Calculated properties

r²SCAN+rVV10 shifted to the HSE06 gap predicts that RbKPdS2 (Imm2) has a refractive index at 589 nm (along a) of 2.83, a refractive index at 589 nm (along b) of 2.42 and a refractive index at 589 nm (along c) of 1.99.